Bi25MnO40 (C2) by r2SCAN+U -> average atomic basin volume of bismuth from Bader analysis 20.2 Å3, average atomic basin volume of manganese from Bader analysis 7.5 Å3, average atomic basin volume of oxygen from Bader analysis 14.5 Å3